Cr2InGaO8 (Imm2), on the lattice of Mo2InGaO8 by r2SCAN -> density of states within about 0.4 eV of the Fermi level 0.342 states/eV per atom, spin polarisation near the Fermi level 99.86 %, largest spin moment on one atom 1.612 μB
orthorhombic ordered Pd2Si0.5Ge0.5 (Imma) by HSE06 -> density of states within about 0.4 eV of the Fermi level 0.138 states/eV per atom, energy of mixing from Pd2Si and Pd2Ge in the P4/nmm structure 5.277 meV/atom
rock-salt InAs (Fm-3m) by r2SCAN -> density of states within about 0.4 eV of the Fermi level 0.460 states/eV per atom
orthorhombic Ag3Sb (Pmmn) by HSE06 -> density of states within about 0.4 eV of the Fermi level 0.163 states/eV per atom
orthorhombic YZn2Ga2 (Fmmm) by HSE06 -> density of states within about 0.4 eV of the Fermi level 0.206 states/eV per atom
orthorhombic Pd4Pt2Ge3 (Amm2) by r2SCAN+rVV10 -> density of states within about 0.4 eV of the Fermi level 0.225 states/eV per atom
Y3SnC (Pm-3m) by r2SCAN-L -> density of states within about 0.4 eV of the Fermi level 0.429 states/eV per atom
cubic Ni3PtSi8 (Pm-3m) by LAK -> density of states within about 0.4 eV of the Fermi level 0.234 states/eV per atom
monoclinic SrIrZn2 (Cm) by HSE06 -> density of states within about 0.4 eV of the Fermi level 0.405 states/eV per atom
BaMgPt2In (F222) by mBEEF -> density of states within about 0.4 eV of the Fermi level 0.476 states/eV per atom
orthorhombic Hf3Rh6Zn2Ga (Immm), external pressure of 15 GPa by optB88-vdW -> density of states within about 0.4 eV of the Fermi level 0.438 states/eV per atom
tetragonal ordered ScZr0.5Ti0.5Ag4 (I4/mmm) by r2SCAN -> density of states within about 0.4 eV of the Fermi level 0.378 states/eV per atom, spin polarisation near the Fermi level 9.32 %, highest zone-centre vibration of the computed cell 235.1 cm⁻¹, largest spin moment on one atom 1.088 μB, energy of mixing from ScTiAg4 and ScZrAg4 in the P4/mmm structure -8.098 meV/atom